{"compound": "B7WY3", "space_group": "Cmcm, no. 63", "method": "r2SCAN", "mean Bader basin volume (Y) [Å³]": 13.7, "mean Bader basin volume (W) [Å³]": 13.9, "mean Bader basin volume (B) [Å³]": 10.9}
{"compound": "GeLa2S5", "space_group": "P21/c, no. 14", "method": "r2SCAN", "electrons per atom (filled shells, La 5d)": 1.7, "electrons per atom (filled shells, La 4f)": 0.2, "band centre from the valence band top (filled shells, La 4f) [eV]": -1.28, "electrons per atom (filled shells, Ge 4s)": 1.2, "band centre from the valence band top (filled shells, Ge 4s) [eV]": -9.92, "electrons per atom (filled shells, Ge 4p)": 2.2}
{"compound": "Cu3Fe4O12Pr", "space_group": "Im-3, no. 204", "method": "r2SCAN+U", "shear modulus [GPa]": 104, "Young's modulus [GPa]": 268, "Poisson ratio": 0.29, "density [g/cm³]": 6.09, "hydrostatic bulk modulus [GPa]": 208, "universal anisotropy index": 0.00}
{"compound": "Ga2HfTa2", "space_group": "P4/mbm, no. 127", "method": "r2SCAN", "interband ε2 (3 eV)": 14, "interband ε2 (5 eV)": 11}
{"compound": "CaZrGeO5", "space_group": "C2/c", "method": "r2SCAN", "mean electron mass [electron masses]": 0.57}
{"compound": "TaAl", "space_group": "Cmmm", "method": "r2SCAN", "permittivity at 633 nm (ε1)": -7.9, "permittivity at 633 nm (ε2)": 20}
{"compound": "Br2I4LiU", "space_group": "C2/m, no. 12", "method": "HSE06", "calculated least direct gap [eV]": 2.01}
{"compound": "Ba3Ge6N2O12", "space_group": "P-3, no. 147", "method": "r2SCAN", "electron mass (in the ab plane) [m_e]": 0.41, "electron mass (along c) [m_e]": 0.46}
{"compound": "YBiOS2", "space_group": "P4/nmm", "method": "r2SCAN+rVV10", "elastic constant (C11) [GPa]": 162, "elastic constant (C12) [GPa]": 63.9, "elastic constant (C13) [GPa]": 35.9, "elastic constant (C33) [GPa]": 93.5, "elastic constant (C44) [GPa]": 13.2, "elastic constant (C66) [GPa]": 81.3}
{"compound": "PtS2Se4Ta2", "space_group": "C2/m, no. 12", "method": "r2SCAN+rVV10", "mean Bader charge (Pt) [e]": -0.05, "mean Bader charge (Ta) [e]": 1.95, "mean Bader charge (Se) [e]": -0.52, "mean Bader charge (S) [e]": -0.88}
{"compound": "Ba2AuAl2", "space_group": "C2/c", "method": "r2SCAN", "width of hyperbolic range [eV]": 0.00, "mean interband ε2 from 800 to 2500 nm": 26}
{"compound": "Pt7InP2", "space_group": "I4/mmm", "method": "r2SCAN", "electrons per atom (filled shells, Pt 5d)": 8.9, "band centre from the Fermi level (filled shells, Pt 5d) [eV]": -3.92, "electrons per atom (filled shells, In 5s)": 1.1, "band centre from the Fermi level (filled shells, In 5s) [eV]": -7.00, "electrons per atom (filled shells, In 5p)": 2.2, "band centre from the Fermi level (filled shells, In 5p) [eV]": -4.87}